Simulation summary

PBE predicts that the (11$\bar{2}$0) facet of NbSiC$_{2}$ (R3m) (d$_{slab}$ = 8.0 Å) has a surface energy σ of 1.7 J m⁻².
LAK predicts that the (0 0 1) facet of Li$_{4}$NH (I4$_{1}$/a) (d$_{slab}$ = 7.4 Å) (remark: doubtful: it includes the strain energy of another functional's geometry) has a surface energy σ of 0.8 J m⁻².
PET-MAD-S 1.6 (machine-learned potential) gives the (1 0 0) facet of InSc$_{4}$N$_{5}$ (C2/m) (d$_{slab}$ = 18.4 Å) a surface energy σ of 3.5 J m⁻².
PBE predicts that the (0001) facet of Na3As-type Na$_{3}$Sb (d$_{slab}$ = 19.1 Å) has a surface energy σ of 0.3 J m⁻².
PBE gives the (11$\bar{2}$0) facet of GaInAsSb (P3m1) (d$_{slab}$ = 6.6 Å) a surface energy σ of 0.4 J m⁻².
r2SCAN predicts that the (1 1 0) facet of SnSi$_{2}$ (I4$_{1}$/amd) (d$_{slab}$ = 8.7 Å) (remark: doubtful: it includes the strain energy of another functional's geometry) has a surface energy σ of 1.0 J m⁻².
PET-OMat-S (machine-learned potential) gives the (0 1 0) facet of Sn$_{2}$CuAu (Pnnm) (d$_{slab}$ = 10.9 Å) a surface energy σ of 0.6 J m⁻².
PET-OMAD-S (machine-learned potential) predicts that the (0 0 1) facet of SC16 GaAs (d$_{slab}$ = 10.6 Å) has a surface energy σ of 0.5 J m⁻². Measurements on GaAs (F-43m) find a surface energy of 0.87 J/m² ((110) face, fracture energy, fracture experiments).
PBE gives the (10-10) surface of wurtzite AlN (P63mc) (10.8 Å film) (remark: doubtful: it includes the strain energy of another functional's geometry) a surface energy σ of 2.2 J m⁻².
MACE-MPA-0 (machine-learned potential) gives the (1 0 0) facet of MoWSi$_{4}$ (C2/m) (d$_{slab}$ = 7.8 Å) a surface energy σ of 2.3 J m⁻².
PBEsol predicts that the (10$\bar{1}$0) facet of Al$_{6}$C$_{3}$SeS$_{2}$ (P31m) (d$_{slab}$ = 10.4 Å) has a surface energy σ of 1.1 J m⁻².
MACE-MPA-0 (machine-learned potential) gives the (11-20) surface of wurtzite InAs (P63mc) (12.9 Å film) a surface energy σ of 0.4 J m⁻². Measurements on InAs (F-43m) find a surface energy of 0.43 J/m² (single crystal, (110) face, indentation).
PBE predicts that the (0 1 0) facet of Al$_{4}$P$_{2}$AsSb (Cm) (d$_{slab}$ = 8.1 Å) has a surface energy σ of 0.6 J m⁻².
PET-OMAD-S (machine-learned potential) gives the (11-20) surface of ScVNO (R3m) (6.0 Å film) a surface energy σ of 2.1 J m⁻².
RPBE gives the (11$\bar{2}$0) facet of Li$_{2}$ClI (R$\bar{3}$m) (d$_{slab}$ = 6.0 Å) a surface energy σ of 0.2 J m⁻².
PW91 gives the (1 1 0) facet of MoWGeSi$_{3}$ (P4mm) (d$_{slab}$ = 9.1 Å) (remark: doubtful: it includes the strain energy of another functional's geometry) a surface energy σ of 2.0 J m⁻².
PBEsol gives the (001) surface of ThPd (Pnma) (8.7 Å film) a surface energy σ of 1.6 J m⁻².
WC gives the (1 1 0) facet of cubic Li$_{2}$S (d$_{slab}$ = 4.0 Å) (remark: doubtful: it includes the strain energy of another functional's geometry) a surface energy σ of 0.6 J m⁻².
PET-OMat-S (machine-learned potential) predicts that the (11$\bar{2}$0) facet of AlScYN$_{3}$ (P3m1) (d$_{slab}$ = 9.5 Å) has a surface energy σ of 1.7 J m⁻².
PET-OMat-S (machine-learned potential) predicts that the (001) surface of LaTiGe2 (Cmcm) (4.1 Å film) has a surface energy σ of 1.1 J m⁻².
LDA predicts that the (010) surface of Al2AsSb (Cm) (7.9 Å film) (remark: doubtful: it includes the strain energy of another functional's geometry) has a surface energy σ of 0.8 J m⁻².
PBEsol predicts that the (11$\bar{2}$0) facet of AlGa$_{3}$As$_{4}$ (P3m1) (d$_{slab}$ = 6.0 Å) has a surface energy σ of 0.7 J m⁻².
r2SCAN+rVV10 predicts that the (1 1 0) facet of B1 CsCl (d$_{slab}$ = 12.2 Å) (remark: doubtful: it includes the strain energy of another functional's geometry) has a surface energy σ of 0.3 J m⁻².
SevenNet-l3i5 (machine-learned potential) predicts that the (0 0 1) facet of β-Ga$_{2}$O$_{3}$ (C2/m) (d$_{slab}$ = 16.9 Å) has a surface energy σ of 1.0 J m⁻².